Calculated properties

monoclinic O2Zr, nearest-neighbor Y_Zr–F_O pair, charge +1, spin 1/2, on the O site with 3 Zr at a mean 2.09 Å, about C1 symmetry, nucleus: O with 3 Zr at 2.07 to 2.18 Å, 2.59 Å from the atom with the most spin
functional: HSE06 hybrid DFT
¹⁷O A_iso: -19.0 MHz
¹⁷O dipolar hyperfine coupling T (A∥ = a_iso + 2T): -19.3 MHz
eQV_zz/h at the ¹⁷O nucleus: -1.83 MHz
asymmetry parameter η: 0.57
spin density integrated over the atom's Voronoi cell: 0.115 electrons
N_s↑ − N_s↓ in the atom's PAW sphere: 0.003 electrons